GW (G0W0@PBE) run on trigonal AgInAsCl (P3m1), (0001) biaxial strain, ε = +2% finished: calculated energy band gap = 0.79 eV
r2SCAN+rVV10 run on hexagonal MoVS2Se2 (P-6m2) finished: net magnetization = 0.15 μB per atom
SevenNet-0 (machine-learned potential) run on ScSbSeTe2, sheet finished: mean in-plane stiffness (2D Young's modulus) = 49.34 N/m
DFT (r2SCAN) run on cubic Mg3NiO4 (Pm-3m) finished: highest spin magnetic moment among all atomic sites = 1.529 μB
DFT-PBE run on tetragonal ordered Sn0.1Si0.9 (I-4) finished: calculated energy band gap = 0.62 eV
DFT-PBEsol run on orthorhombic HfTiNbN3 (Imm2) finished: mean atomic volume = 10.4 Å³/atom
DFT (LDA) run on rhombohedral ordered SnS1.25Se0.75 (R3m), (0001) biaxial strain, ε = -0.8% (remark: doubtful: the gap is so narrow that the bands may be inverted) finished: electron effective mass = 0.29 mₑ
DFT-PBEsol run on GaAlNAs (P3m1), on the lattice of GaAlNP finished: mean nearest-neighbour (NN) spacing = 2.023 Å, mean distance d_avg of the 4 nearest atoms from the As site = 2.324 Å
PET-OMat-S (machine-learned potential) run on monoclinic TaNb5C5 (Cm) finished: VRH shear modulus G = 145.6 GPa, VRH Young's modulus = 362.1 GPa
revPBE run on tetragonal NaMgAs (P4/nmm), under uniaxial strain of -1.5% in the [001] direction finished: calculated direct band gap = 0.969 eV
DFT-PBEsol run on NiAs-type molybdenum mononitride finished: N(E) within ~0.2 eV of EF = 0.456 states/eV per atom, average electron speed at the Fermi level = 7.083 10⁵ m/s
DFT-PBE run on rhombohedral ordered Hf0.2Zr0.8N (R-3m), (0001) biaxial strain, ε = -2% finished: mean atomic volume = 11.8 Å³/atom